Computed values

| Formula | Space group | Method | Hole mass (at 3° from [10−1]) [m_e] |
|---|---|---|---|
| Sr₂VO(AsO₄)₂ | Cc | r2SCAN+U | 4.1 |